Simulation summary

With DFT-PBEsol, we obtain for ordered Rb₀.₅K₀.₅NbO₃ (space group P4/mmm) (+0.8% strain applied along the [001] axis) an electron effective mass of 0.38 m₀.

Calculations on AgCuAl₂ (space group P4mm) with DFT (LDA) (remark: doubtful) yield a mean Fermi speed of 8.903 10⁵ m/s.

Calculations on GaAl2B2As5 (space group Imm2) with DFT-PBEsol yield a formation energy from the elements of -0.1 eV atom⁻¹.

With revPBE, we obtain for Mg5Co9P7 (space group P-6) (+2% uniaxial strain along [0001]) a near-Fermi-level density of states (DOS, window half-width ≈ 0.4 eV) of 0.646 states/eV per atom.

With DFT-PBEsol, we obtain for PtMoS4 (space group Imma) a ρ of 5.947 g/cm^3, an average nearest-neighbor distance ⟨dNN⟩ of 2.396 Å, a length of lattice vector a of 6.456 Å, a lattice parameter b of 7.197 Å, a length of lattice vector c of 10.08 Å and a Pt-site bond length averaged over the 6 nearest neighbours of 2.395 Å.

Calculations on Cs₂AgLaCl₆ (space group Fm3̄m) with PET-MAD-S 1.6 (machine-learned potential) yield a compression modulus of 24 GPa.

With rSCAN, we obtain for a 2D sheet of plumbous oxide (PbO) an electron affinity (EA) of 1.8 eV.

With WC, we obtain for Rb2KFeF6 (space group Fm-3m) a largest local magnetic moment (spin contribution) of 4.173 μB.

With DFT (r2SCAN), we obtain for HfFe5Sn2Ge2 (space group Cm) a near-Fermi-level density of states (DOS, window half-width ≈ 0.2 eV) of 0.530 states/eV per atom, a DOS spin polarization near EF of -26.69 % and a largest local magnetic moment (spin contribution) of 2.783 μB.

Experiment gives ZnGeP2 (I-42d) a = 5.465, c = 10.771 Å (chalcopyrite) and a density of 4.04 g/cm³ (chalcopyrite, 298 K). With DFT-PBE, we obtain for chalcopyrite zinc germanium diphosphide (space group I4̄2d) a length of lattice vector a of 5.496 Å, a length of lattice vector c of 10.83 Å, a ρ of 4.059 g/cm^3 and an average nearest-neighbor distance ⟨dNN⟩ of 2.363 Å.

Calculations on tin(IV) oxide (SnO₂) (space group P4₂/nmc) with mBJ yield a harmonic mean of the directional hole effective masses of 1.259 m₀.

With optB88-vdW, we obtain for ordered GeS₀.₁₂₅Se₀.₃₇₅Te₀.₅ (space group C2/m) (remark: doubtful) a harmonic mean of the directional hole effective masses of 0.060 m₀.

Calculations on Sr3ZrTiRuO9 (space group P3m1) (-1.6% uniaxial strain along [0001]) with hybrid DFT (HSE06) yield a magnetic moment of 0.1 μB/atom.

Calculations on ordered HfS₁.₅Se₀.₅ (space group P3m1) (at a pressure of 4 GPa) with optB88-vdW (remark: doubtful: the gap is so narrow that the bands may be inverted) yield a harmonic mean of the directional hole effective masses of 0.385 m₀.

With DFT (r2SCAN), we obtain for Li₂ZnSnS₄ (space group I4̄) a cell volume per atom of 21 Å³ per atom.

With RPBE, we obtain for KNaCl2 (space group R-3m) a lowest optical phonon frequency at Γ (imaginary shown as negative) of 86.95 cm^-1.